## diamond cubic Si (Fd-3m), tin–carbon defect pair (Sn_Si–C_i), charge -1, spin 1/2, about Cs symmetry, nucleus: Si with 4 Si at 2.33 to 2.36 Å, 3.72 Å from the atom with the most spin, mean of 2 alike
r2SCAN on HSE06 geometries results
remark: probably depends on the cell's size; the isotropic part lacks core polarization
isotropic ²⁹Si hyperfine coupling a: -20.6 MHz
axial ²⁹Si hyperfine coupling b (A∥ = a + 2b): -2.68 MHz

## H interstitial in amorphous In-Ga-Zn-O (In:Ga:Zn = 2:3:1), independent structural model 2 with 174 atoms
r2SCAN + transition-state theory results
remark: a learned potential made the glass; the activation energy is too high, to judge by measurements
activation energy of the defect's diffusivity (charge +1, 100 to 400 °C): 1.60 eV
log10 of the diffusivity's Arrhenius prefactor in cm²/s (charge +1, 100 to 400 °C): -1.4